First-principles data

HfTi$_2$NiCu$_2$Al$_3$ in Amm2, #38
functional: r²SCAN
C$_{44}$: 68.1 GPa
C$_{55}$: 123 GPa
C$_{66}$: 111 GPa

Mg2(PO4)(OH)·3H2O in P21/c
functional: r²SCAN
C$_{44}$: 39.5 GPa
C$_{55}$: 34.1 GPa
C$_{66}$: 37.0 GPa
C$_{15}$: 4.2 GPa
C$_{25}$: 8.0 GPa
C$_{35}$: 9.1 GPa

ordered CrMnFeGe$_{0.5}$Si$_{0.5}$ in P$\bar{4}$m2, #115
functional: r²SCAN
C$_{11}$: 141 GPa
C$_{12}$: 89.2 GPa
C$_{13}$: 84.7 GPa
C$_{33}$: 165 GPa
C$_{44}$: 75.8 GPa
C$_{66}$: 76.9 GPa

NiSb$_2$F$_{12}$ in P$\bar{1}$, #2
functional: r²SCAN+U+rVV10
C$_{45}$: 0.7 GPa
C$_{46}$: -1.4 GPa
C$_{56}$: -5.4 GPa

ordered HfNi$_2$Ga$_{0.5}$Al$_{0.5}$ in P$\bar{3}$m1, #164
functional: r²SCAN
C$_{11}$: 288 GPa
C$_{12}$: 124 GPa
C$_{13}$: 112 GPa
C$_{33}$: 274 GPa
C$_{44}$: 68.0 GPa
C$_{14}$: 4.8 GPa

CuSiAsS in R3m, #160
functional: r²SCAN
C$_{11}$: 154 GPa
C$_{12}$: 57.9 GPa
C$_{13}$: 41.4 GPa
C$_{33}$: 170 GPa
C$_{44}$: 39.1 GPa
C$_{14}$: -12.3 GPa

Ta$_2$Nb$_{10}$Sn$_3$As in Pmmm, #47
functional: r²SCAN
C$_{11}$: 285 GPa
C$_{12}$: 127 GPa
C$_{13}$: 114 GPa
C$_{22}$: 269 GPa
C$_{23}$: 143 GPa
C$_{33}$: 274 GPa

C$_6$H$_{12}$Li$_2$O$_{12}$S$_2$ in P$\bar{1}$, #2
functional: r²SCAN+rVV10
C$_{11}$: 44.9 GPa
C$_{12}$: 25.2 GPa
C$_{13}$: 27.4 GPa
C$_{22}$: 46.8 GPa
C$_{23}$: 15.6 GPa
C$_{33}$: 70.0 GPa

Cu$_4$AgAu$_5$ in P4/mmm, #123
functional: r²SCAN
C$_{11}$: 172 GPa
C$_{12}$: 134 GPa
C$_{13}$: 144 GPa
C$_{33}$: 160 GPa
C$_{44}$: 58.9 GPa
C$_{66}$: 38.6 GPa

CsCu5Se3 in Pmma
functional: r²SCAN
C$_{44}$: 5.7 GPa
C$_{55}$: 11.4 GPa
C$_{66}$: 11.9 GPa

C$_4$H$_8$Cl$_2$CuN$_2$O$_4$ in C2/c, #15
functional: r²SCAN+rVV10
C$_{44}$: 15.4 GPa
C$_{55}$: 11.1 GPa
C$_{66}$: 14.5 GPa
C$_{15}$: 4.6 GPa
C$_{25}$: -2.5 GPa
C$_{35}$: -0.2 GPa

TbAu2Al2 in #129
functional: r²SCAN
C$_{11}$: 168 GPa
C$_{12}$: 71.3 GPa
C$_{13}$: 95.9 GPa
C$_{33}$: 164 GPa
C$_{44}$: 45.2 GPa
C$_{66}$: 33.7 GPa